First-principles data

| crystal | symmetry | system | functional | result |
|---|---|---|---|---|
| MnAlTaO<sub>6</sub> (manganese aluminum tantalum oxide) | P4<sub>2</sub>nm, No. 102 | - | HSE06 | HSE06 Young's modulus 351 GPa; shear modulus (HSE06) 139 GPa; bulk modulus calculated with the HSE06 hybrid functional 246 GPa; ratio of Young's modulus to density 52.3 GPa cm³/g |
| Ba3Mn2As2Te2 | I4/mmm | transition: Néel | HSE06 fit to orders, Monte Carlo | T_N (HSE06, fit to magnetic configurations) 317 K |
| MnAs (manganese arsenide) | P6<sub>3</sub>/mmc, No. 194 | double counting: fixed, kelvin: 600 | r2SCAN+DMFT at 600 K with a fixed double counting | magnetic-ion PDOS normalized to the total DOS at the poorer DMFT gap edge (0 when the gap is absent or determined by a wide band) 0.00 % |
| CoVWN<sub>4</sub> (cobalt vanadium tungsten nitride) | C222<sub>1</sub>, No. 20 | - | r2SCAN | mass density 7.72 g/cc; signed distance to the hull of all other phases (positive above) 120 meV per atom; E<sub>coh</sub> 5.69 eV atom⁻¹; DOS at the Fermi level 0.02 per eV per atom |
| MgO<sub>4</sub>SiV | Cmcm, No. 63 | - | r2SCAN | formation energy per atom -2.76 eV atom⁻¹ |
| TaReOs | I4mm | - | r2SCAN | mass density 19.66 g/cc; signed distance to the hull of all other phases (positive above) 365 meV per atom; E<sub>coh</sub> 7.86 eV atom⁻¹; DOS at the Fermi level 0.72 per eV per atom |
| ClS<sub>3</sub>Sn<sub>2</sub>Y | R3m, No. 160 | - | r2SCAN+rVV10 | net magnetization 0.00 μB per atom |
| Sc3ZrN | P-3m1 | - | r2SCAN | mass density 4.17 g/cc; signed distance to the hull of all other phases (positive above) 19 meV per atom; E<sub>coh</sub> 5.38 eV atom⁻¹; DOS at the Fermi level 0.57 per eV per atom |
| Hf<sub>2</sub>W<sub>4</sub>Co<sub>6</sub>Si (hafnium tungsten cobalt silicide) | R-3m, No. 166 | double counting: fixed, bands: r2scan, kelvin: 600 | r2SCAN+DMFT at 600 K with a fixed double counting, paramagnetic | charge gap of the paramagnetic DMFT solution 0.0 eV; ratio of the DMFT effective mass to the band mass 1.20; Sommerfeld parameter γ per f.u. in dynamical mean-field theory (DMFT) 20.5 mJ/(mol K²); largest PM-state long-lived site magnetic moment along one axis calculated with DMFT 0.10 Bohr magnetons; largest instantaneous local magnetic moment along one axis from DMFT 1.42 Bohr magnetons |
| Hf5Ti2B2 | P-6m2 | - | r2SCAN | net magnetization 0.00 μB per atom |
| Bi<sub>2</sub>ZrSnS<sub>6</sub> (bismuth zirconium tin sulfide) | Cm, No. 8 | - | r2SCAN+rVV10 | volume 25.9 Å3/atom |
| CrO<sub>3</sub>Sb | Pnma, No. 62 | - | r2SCAN+U | volume 11.4 Å3/atom |